DFT results

silver vanadium telluride Ag3VTe4 [P-43m], +1% isotropic strain within the (110) plane by rSCAN => theoretical electronic band gap 0.53 eV
Be6S5O [P31m], +1.6% (0001) biaxial strain, out-of-plane dimension fixed by DFT-PBEsol => ε_s 8.2
intermetallic ScAgGa [P-6m2] by DFT-PBEsol => Debye temperature from elastic constants 345.8 K
barium manganese tungsten oxide BaMnWO6 [P312] by DFT-PBEsol => volume per atom 14.2 Å³/atom
intermetallic TiAuAl2 [P4/mmm] by r2SCAN+SOC => volume per atom 15.7 Å³/atom
intermetallic LaAg2Sn2 [I4/mmm] by SevenNet-l3i5 (machine-learned potential) (remark: without LO-TO splitting) => maximum zone-center phonon frequency (no LO-TO splitting) 181 cm⁻¹
BaMgPtO3 [C2/m] by r2SCAN+rVV10 => volume per atom 14.5 Å³/atom
Mg2CdZnSe4 [P-42m] by DFT (r2SCAN) (remark: without LO-TO splitting) => maximum zone-center phonon frequency (no LO-TO splitting) 295 cm⁻¹
barium gallium aluminum selenide BaGaAlSe4 [P4/nbm] by DFT (r2SCAN) (remark: doubtful) => direction-averaged hole mass m_h (harmonic mean) 0.658 m0
intermetallic SrCa2LaRu [P4/mmm] by PET-OMat-S (machine-learned potential) => Hill shear modulus 16.57 GPa, Young's modulus (Voigt–Reuss–Hill average) 41.56 GPa, C11 48.03 GPa, C12 8.07 GPa, C13 17.25 GPa, C33 86.17 GPa
lanthanum indium selenide LaInSe2 [Amm2] by DFT (r2SCAN) (remark: without LO-TO splitting) => maximum zone-center phonon frequency (no LO-TO splitting) 200 cm⁻¹
ordered Sr0.5Ca0.5Te [P4/mmm] by PET-MAD-S 1.6+D3(BJ) (machine-learned potential) => lattice thermal conductivity (κ_xx + κ_yy + κ_zz)/3 at 300 K 7.776 W m⁻¹ K⁻¹, lattice thermal conductivity κ_⊥ (normal to c) at 300 K 7.994 W m⁻¹ K⁻¹, κ_L along the c axis at 300 K 7.340 W m⁻¹ K⁻¹, mean phonon thermal conductivity κ_ph at 300 K, excluding phonon-isotope scattering 7.952 W m⁻¹ K⁻¹
rubidium potassium thallium iodide Rb2KTlI4 [P2/m], uniaxial [100] strain of +1.2% by PET-MAD-S 1.6 (machine-learned potential) => strain energy per atom 0.231 meV per atom, σ (uniaxial, tension positive) 0.132 GPa
gallium aluminum arsenide Ga6AlAs7 [I-4m2] by DFT (r2SCAN) => theoretical E_g^dir 1.143 eV
barium bismuth sulfide BaBi2S4 [R-3m] by vdW-DF3-opt1 => volume per atom 27.3 Å³/atom
tantalum niobium boride Ta2NbB4 [Immm] by hybrid DFT (HSE06) => theoretical electronic band gap 0.00 eV